First-principles data

1. Co4CuTa (space group F-43m, cubic): EAM (force field) B_0 169 GPa
2. V4C3 (space group C2/m, monoclinic): DFT-PBEsol B_0 251 GPa
3. cesium hexafluoroiodate(V) (space group R-3m, rhombohedral): DFT-PBEsol B_0 12 GPa
4. ZnPbRb2F6 (space group Fm-3m, cubic): PET-MAD-S 1.6+D3(BJ) (machine-learned potential) B_0 61 GPa